{"compound": "cubic Ir16Al15Co", "space_group": "Fm-3m, no. 225", "method": "DFT (LDA)", "density of states within about 0.4 eV of the Fermi level [states/eV per atom]": 0.377, "spin polarisation near the Fermi level [%]": -34.29, "largest spin moment on one atom [μB]": 1.577}
{"compound": "orthorhombic Cu2In", "space_group": "Cmcm, no. 63", "method": "DFT (PBEsol)", "density of states within about 0.4 eV of the Fermi level [states/eV per atom]": 0.277}
{"compound": "orthorhombic La2Pt5Zn5", "space_group": "Pmmm, no. 47", "system": "neutral lanthanum vacancy (next to 10 Pt and 8 Zn), 24-site supercell", "method": "DFT (r2SCAN)", "density of states within about 0.4 eV of the Fermi level [states/eV per atom]": 0.397}
{"compound": "monoclinic TaW3S5Se3", "space_group": "Cm, no. 8", "system": "neutral sulfur-on-selenium antisite defect (site 1 of 3), 24-site supercell", "method": "r2SCAN+D3(BJ)", "density of states within about 0.4 eV of the Fermi level [states/eV per atom]": 0.237}
{"compound": "rock-salt indium phosphide", "system": "indium-site silver, 12.5% Ag doping", "method": "DFT (r2SCAN)", "density of states within about 0.4 eV of the Fermi level [states/eV per atom]": 0.438}
{"compound": "cubic NiZnAs", "space_group": "F-43m, no. 216", "system": "neutral arsenic-on-nickel antisite defect, 24-site supercell", "method": "HSE03", "density of states within about 0.4 eV of the Fermi level [states/eV per atom]": 0.278}
{"compound": "trigonal SnZrNb2S8", "space_group": "P3m1, no. 156", "method": "HSE06+D3(BJ)", "density of states within about 0.4 eV of the Fermi level [states/eV per atom]": 0.289}
{"compound": "cubic PtIn2", "space_group": "Fm-3m, no. 225", "system": "platinum-site cadmium, 25% Cd doping", "method": "LDA (VWN)", "density of states within about 0.4 eV of the Fermi level [states/eV per atom]": 0.389}
{"compound": "orthorhombic ZrW2MoSe8", "space_group": "Pmm2, no. 25", "method": "optB88-vdW", "density of states within about 0.4 eV of the Fermi level [states/eV per atom]": 0.312}
{"compound": "mitrofanovite Pt3Te4", "system": "platinum-site rhodium (next to 3 Pt and 3 Te), 8.33% Rh doping", "method": "DFT (r2SCAN)", "density of states within about 0.4 eV of the Fermi level [states/eV per atom]": 0.337}
{"compound": "tetragonal CaCuBN", "space_group": "P4/nmm, no. 129", "system": "calcium-site sodium, 1 out of 8", "method": "hybrid DFT (HSE06)", "density of states within about 0.4 eV of the Fermi level [states/eV per atom]": 0.239}
{"compound": "Y3PbC", "space_group": "Pm-3m", "system": "Sb substituting for Pb, 1 in 8", "method": "DFT (r2SCAN)", "density of states within about 0.4 eV of the Fermi level [states/eV per atom]": 0.440}
{"compound": "delta-AuSn", "space_group": "P6_3/mmc, no. 194", "system": "gold-site molybdenum, 1 out of 16", "method": "r2SCAN+SOC", "density of states within about 0.4 eV of the Fermi level [states/eV per atom]": 0.433}
{"compound": "tetragonal TiPd2", "space_group": "I4/mmm, no. 139", "system": "palladium-site nickel, 1 out of 18", "method": "optPBE-vdW", "density of states within about 0.4 eV of the Fermi level [states/eV per atom]": 0.680}
{"compound": "trigonal diniobium carbide", "space_group": "P-3m1, no. 164", "method": "DFT (LDA)", "density of states within about 0.4 eV of the Fermi level [states/eV per atom]": 0.526}
{"compound": "FeZrF6", "space_group": "Fm-3m", "method": "DFT (LDA)", "density of states within about 0.4 eV of the Fermi level [states/eV per atom]": 0.489, "spin polarisation near the Fermi level [%]": -100, "largest spin moment on one atom [μB]": 3.400}
{"compound": "monoclinic Cu2ZnSnSe3Te", "space_group": "Cm, no. 8", "system": "zinc-site gold, 1 out of 4", "method": "DFT (r2SCAN)", "density of states within about 0.4 eV of the Fermi level [states/eV per atom]": 0.254}
{"compound": "tetragonal MgRh2PtB", "space_group": "P4/mmm, no. 123", "method": "r2SCAN+D3(BJ)", "density of states within about 0.4 eV of the Fermi level [states/eV per atom]": 0.586}
{"compound": "rhombohedral Ge2Se3", "space_group": "R-3m, no. 166", "method": "r2SCAN+rVV10", "density of states within about 0.4 eV of the Fermi level [states/eV per atom]": 0.413}
{"compound": "Mg2YPd4Al", "space_group": "R-3m", "system": "La substituting for Y, 1 in 4", "method": "DFT (PBEsol)", "density of states within about 0.4 eV of the Fermi level [states/eV per atom]": 0.409}
{"compound": "hexagonal TaMoRh3Co3", "space_group": "P-6m2, no. 187", "system": "neutral cobalt vacancy, 24-site supercell", "method": "hybrid DFT (HSE06)", "density of states within about 0.4 eV of the Fermi level [states/eV per atom]": 0.369, "spin polarisation near the Fermi level [%]": -17.97, "net spin moment of the cell [μB]": 14.02, "largest spin moment on one atom [μB]": 1.935}
{"compound": "tetragonal La2Pd5Ge2", "space_group": "P4/mmm, no. 123", "system": "neutral lanthanum vacancy (12-fold site), 36-site supercell", "method": "DFT (r2SCAN)", "density of states within about 0.4 eV of the Fermi level [states/eV per atom]": 0.508}
{"compound": "pyrite-type ruthenium(IV) oxide", "method": "AM05", "density of states within about 0.4 eV of the Fermi level [states/eV per atom]": 0.568}
{"compound": "tetragonal Cr2Co5Ni", "space_group": "I4/mmm, no. 139", "method": "DFT (r2SCAN)", "density of states within about 0.4 eV of the Fermi level [states/eV per atom]": 1.285, "spin polarisation near the Fermi level [%]": 11.83}
{"compound": "Sr3Ag2In9", "space_group": "C2/m", "system": "neutral In-on-Sr antisite (17-fold site), 28-atom cell", "method": "r2SCAN+D3(BJ)", "density of states within about 0.4 eV of the Fermi level [states/eV per atom]": 0.284}
{"compound": "tetragonal Ba2Au4Zn3Ga", "space_group": "P-4m2, no. 115", "method": "rMS-RPBEl", "density of states within about 0.4 eV of the Fermi level [states/eV per atom]": 0.455}
{"compound": "CeRu2P2", "space_group": "I4/mmm", "method": "DFT (r2SCAN)", "density of states within about 0.4 eV of the Fermi level [states/eV per atom]": 1.055}
{"compound": "tetragonal Ta4NbW11", "space_group": "P-4m2, no. 115", "system": "neutral tungsten vacancy (site 1 of 7), 32-site supercell", "method": "DFT (r2SCAN)", "density of states within about 0.4 eV of the Fermi level [states/eV per atom]": 0.566}
{"compound": "tetragonal CrCo2Zn2", "space_group": "I4/mmm, no. 139", "system": "neutral hydrogen in an interstitial position, 25-site supercell", "method": "hybrid DFT (HSE06)", "density of states within about 0.4 eV of the Fermi level [states/eV per atom]": 0.411}
{"compound": "orthorhombic Sc2Ir5B4", "space_group": "Fmmm, no. 69", "method": "HSEsol", "density of states within about 0.4 eV of the Fermi level [states/eV per atom]": 0.226}
{"compound": "monoclinic Al2AsSb", "space_group": "C2/m, no. 12", "system": "antimony-site selenium, 1 out of 18", "method": "DFT (LDA)", "density of states within about 0.4 eV of the Fermi level [states/eV per atom]": 0.369}
{"compound": "hexagonal Hf2MoN3", "space_group": "P-6m2, no. 187", "system": "nitrogen-site carbon (site 3 of 3), 1 out of 24", "method": "MVS", "density of states within about 0.4 eV of the Fermi level [states/eV per atom]": 0.530}